{"formula": "BiAsSeTe2", "case": "sheet", "xc": "rVV10", "remark": "doubtful", "E_vac − E_VBM [eV]": 5.63}
{"formula": "InZnScO4", "sg": "R3m, rhombohedral", "case": "(11-20) surface, 3.4 Å slab", "xc": "PBEsol", "E_vac − E_VBM [eV]": 5.91}
{"formula": "stishovite (SiO2)", "sg": "P42/mnm, tetragonal", "case": "(110) surface, 5.9 Å slab", "expt.": "SiO2 (amorphous): ionisation energy = 9.4 eV", "xc": "LDA", "E_vac − E_VBM [eV]": 8.39}
{"formula": "NbTaO5", "sg": "Pmn21, orthorhombic", "case": "(100) surface, 3.9 Å slab", "xc": "PBE+rVV10L", "E_vac − E_VBM [eV]": 6.78}
{"formula": "Hf3S5Se", "sg": "R3, rhombohedral", "case": "atomically thin sheet, number of layers: 1", "xc": "PBEsol", "E_vac − E_VBM [eV]": 6.21}
{"formula": "MoSSe", "sg": "P-3m1, trigonal", "case": "atomically thin sheet, 2L", "xc": "rev-vdW-DF2", "E_vac − E_VBM [eV]": 6.00}
{"formula": "wurtzite ZnSe", "sg": "P63mc, hexagonal", "case": "(10-10) surface, 3.5 Å slab", "expt.": "ZnSe (phase not stated): ionisation energy = 6.82 eV (photothreshold)", "xc": "HSE06@PBE", "E_vac − E_VBM [eV]": 6.39}
{"formula": "ordered Mg0.5Zn0.5O", "sg": "Pmc21, orthorhombic", "case": "(010) surface, 5.6 Å slab", "xc": "PBEsol", "E_vac − E_VBM [eV]": 5.44}
{"formula": "3C-SiC", "sg": "F-43m, cubic", "case": "(110) surface, d_slab = 4.7 Å, hydrogen termination", "xc": "HSE06@PBE", "E_vac − E_VBM [eV]": 5.87}
{"formula": "Bi2Se3", "case": "atomically thin sheet", "xc": "r2SCAN+rVV10", "E_vac − E_VBM [eV]": 6.20}
{"formula": "wurtzite BN", "case": "(11-20) surface, 5.1 Å slab", "xc": "PBEsol", "E_vac − E_VBM [eV]": 6.61}
{"formula": "CuI", "sg": "P3m1", "case": "sheet, 4 layers", "expt.": "CuI (F-43m): ionisation energy = 6 eV (photoemission threshold)", "xc": "PBE+D3(BJ)", "remark": "doubtful", "E_vac − E_VBM [eV]": 4.70}
{"formula": "monoclinic HfO2", "sg": "P21/c", "case": "(001) surface, 10.5 Å film", "xc": "PBE", "remark": "doubtful: a label or description may not fit the structure that was computed", "E_vac − E_VBM [eV]": 7.18}
{"formula": "Ag3LiCl4", "sg": "C2/m, monoclinic", "case": "(100) surface, 19.1 Å slab", "xc": "PBE", "E_vac − E_VBM [eV]": 6.02}
{"formula": "β-InSe", "case": "atomically thin sheet, 3L", "xc": "HSE06@PBE", "E_vac − E_VBM [eV]": 5.86}
{"formula": "KCl", "case": "thin (110)-oriented layer, ~11 Å thick, outermost K replaced by Na", "xc": "r²SCAN", "E_vac − E_VBM [eV]": 6.61}